Computed values

compound  symmetry  method  Cu local moment [μB]
CuMn5(PO4)6  P1  r2SCAN+U  0.80